DFT-PBEsol predicts that Ge₃PbSi₃Sn [Pm, no. 6] has an average distance between Ge and its 4 nearest neighbours of 2.500 angstrom. DFT-r2SCAN predicts that SnSi7Ge2 [Cm] has an average distance between Ge and its 4 nearest neighbours of 2.414 angstrom and an average distance between Si and its 4 nearest neighbours of 2.408 angstrom. r²SCAN+rVV10 gives GePdS₃ [C2/m, no. 12] an average distance between Ge and its 4 nearest neighbours of 2.232 angstrom. DFT-r2SCAN predicts that SnSiGe2 [Pm] has an average distance between Ge and its 4 nearest neighbours of 2.529 angstrom and an average distance between Si and its 4 nearest neighbours of 2.486 angstrom.